We ran r2SCAN ΔSCF on Au on the Zn site (Au_Zn) in zinc-blende SZn (charge -1, atom: S with 3 Zn at 2.28 Å and 1 Au at 2.48 Å, 2.5 Å from the defect) (remark: such values missed their lab check, which had only other elements) and found that its S 2p core-level binding energy shift from the defect-free crystal is -0.76 eV, its initial-state component of the sulfur 2p XPS chemical shift, referenced to the defect-free host is -0.66 eV and its final-state relaxation contribution to the S 2p BE shift from the perfect-lattice value is -0.10 eV.